According to PBEsol, the band of the O-H stretch of weakly hydrogen-bonded OH bonded to Si (the lower in wavenumber of 2 such; one mode per cell) at the reacting site before the step Zr-O-H* + HfCl4 → Zr-O-HfCl3* + HCl (earlier: ZrCl4 binds at O-H and loses Cl as HCl, then H2O replaces the grafted group's Cl with OH, releasing HCl (three times)) on α-cristobalite SiO2(101) with 4.9 single silanols per nm² (1.6 nm² cell) (remark: such values missed their lab check in r2SCAN+rVV10) has a harmonic vibrational frequency of 3479 cm⁻¹.